With r²SCAN, we obtain for monoclinic Mg2AlSn intermetallic in P21/m a D(EF) of 0.23 per eV per atom. Calculations on tetragonal AcZnAl3 intermetallic in I4mm with r²SCAN yield a D(EF) of 0.25 per eV per atom. With r²SCAN, we obtain for orthorhombic La2ZnGa3 intermetallic in Fmmm a D(EF) of 0.55 per eV per atom. With r²SCAN, we obtain for orthorhombic Sc5Bi3 intermetallic in Pnma a D(EF) of 0.73 per eV per atom.